Simulation summary

| Formula | Symmetry | System | Method | Remark | Result |
|---|---|---|---|---|---|
| CsDyZnSe3 | Cmcm, No. 63 | - | r²SCAN+rVV10 | 4f moments left out | net magnetic moment 0.00 μB/atom |
| Rb2Zn2ThSe3S2 | Cmcm, No. 63 | - | r2SCAN | - | formation energy -1.47 eV/atom |
| Fe5Ni6Ga | P-3m1, No. 164 | - | r2SCAN | - | volume 11.4 Å³/atom |
| MnP-type nickel germanide | - | (011) surface plane, slab: large | RPBE | - | adsorption energy of H by RPBE 0.00 eV; adsorption energy of CH3 by RPBE 0.45 eV; adsorption energy of H less that of CH3 by RPBE -0.44 eV |
| SrSc2O4 | Fd-3m | - | r2SCAN | - | bulk modulus 138 GPa |
| NiGe7V8O32 | Fmm2, No. 42 | - | r²SCAN+U | - | formation energy -2.14 eV/atom |
| Cs3PS4 | Pnma, No. 62 | (111) surface plane | r2SCAN | - | ionization energy 3.95 eV |
| MnCo2Sn3 | Cmmm, No. 65 | - | r2SCAN | - | volume 17.9 Å³/atom |